Task: estimate the r²SCAN+rVV10 result for the reaction Si-N + HCl → Si-Cl + H-N of one molecule with one Si-N bond in amorphous Hf2Si2O5N2 (at one 1.7 Å bond picked for a low transition state, with the attacked Si bonded to 3 O and 1 N, and the leaving N to 2 Si and 2 Hf at angles of 88°, 121° and 142° to the bond) (remark: this method missed its lab check on reaction energies; a learned potential made the glass; the search is unsure in glasses with a metal; the attacked bond doesn't fully break).
Answer: ΔG of reaction at 25 °C, 1 bar per gas 1.00 eV, ΔG of reaction at 400 °C, 1 bar per gas 1.59 eV and ΔG of reaction at 900 °C, 1 bar per gas 2.35 eV

Task: estimate the r²SCAN+rVV10 result for the reaction Si-N + CH3OH → Si-OCH3 + H-N of one molecule with one Si-N bond in non-crystalline SiBCN with 8 atom % H (represented by Si28B24N54C8H10) (at one 1.79 Å bond picked as typical, with the attacked Si bonded to 4 N, and the leaving N to 3 Si at angles of 114° and 132° to the bond) (remark: this method missed its lab check on reaction energies; the glass is a bond-switching model; other bonds change too; this glass's gap and easiest reactions may be those of defects; the attacked bond doesn't fully break).
Answer: ΔG of reaction at 25 °C, 1 bar per gas 2.39 eV, ΔG of reaction at 400 °C, 1 bar per gas 3.16 eV and ΔG of reaction at 900 °C, 1 bar per gas 4.14 eV

Q: What does r²SCAN+rVV10 give for the reaction Te-O + NH3 → Te-NH2 + H-O of one molecule with one Te-O bond in TeO2 with an amorphous structure (at one 1.95 Å bond picked for a low transition state, with the attacked Te bonded to 4 O, and the leaving O to 2 Te at an angle of 134° to the bond) (remark: this method missed its lab check on reaction energies; a learned potential made the glass; other bonds change too)?
A: The ΔG of reaction at 25 °C, 1 bar per gas is 0.66 eV, the ΔG of reaction at 400 °C, 1 bar per gas is 1.26 eV and the ΔG of reaction at 900 °C, 1 bar per gas is 2.02 eV.